Calculated properties

Task: estimate the ωB97X-D3(BJ) result for the product adduct of Si(OH)(OSiH$_3$)$_3$ and N(CH$_3$)$_3$ resulting from the gas-phase reaction between HN(CH$_3$)$_2$ and Si(OCH$_3$)(OSiH$_3$)$_3$ (singlet; second reactant: a molecular model of a methoxy group; surface modeled: silica).
Answer: separation of the carbon and nitrogen atoms between which the reaction forms a bond 1.46 angstrom and bond order (Mayer) of the C–N bond formed on going from reactants to products 0.98